{"formula": "Ba2P6O17 (0 0 1)", "sg": "P21", "case": "terminated by a half-occupied layer of O over O, a half-occupied layer of P, O, O, a half-occupied layer of O and O", "xc": "DFT-r2SCAN", "outer atoms move out from slab middle (O) [Å]": 0.07}
{"formula": "Sc5TaC4 (1 0 0)", "sg": "C2/m", "case": "terminated by Sc2C over ScTaC2", "xc": "DFT-r2SCAN", "outer atoms move out from slab middle (Sc) [Å]": -0.04, "outer atoms move out from slab middle (C) [Å]": -0.06}
{"formula": "TiCu2 (1 1 0)", "sg": "Cmcm", "case": "terminated by Cu over Ti", "xc": "DFT-r2SCAN", "outer atoms move out from slab middle (Cu) [Å]": -0.11}
{"formula": "Y4Co4Ga (0 0 1)", "sg": "C2/m", "case": "terminated by a half-occupied layer of Ga over Co", "xc": "DFT-r2SCAN", "outer atoms move out from slab middle (Ga) [Å]": -0.21}
{"formula": "Sn2O(CN2)", "sg": "Pccn", "case": "(1 0 0) surface, terminated by a half-occupied layer of N over a half-occupied layer of C, Sn, a half-occupied layer of N and O", "xc": "DFT-r2SCAN", "outer atoms move out from slab middle (N) [Å]": -0.61}
{"formula": "TmNiGa4 (1 1 2)", "sg": "Cmcm", "case": "terminated by Ga over Ni", "xc": "DFT-r2SCAN", "outer atoms move out from slab middle (Ga) [Å]": -0.08}
{"formula": "TlCrTe2", "sg": "P-3m1", "case": "(10-11) surface, ending in half a plane of Te over half a plane of Cr, half a plane of Te and Tl", "xc": "r2SCAN+rVV10", "outer atoms move out from slab middle (Te) [Å]": 0.13}
{"formula": "HfS3 (1 0 -1)", "sg": "P21/m", "case": "terminated by S over 2 S", "xc": "r2SCAN+rVV10", "outer atoms move out from slab middle (S) [Å]": 0.04}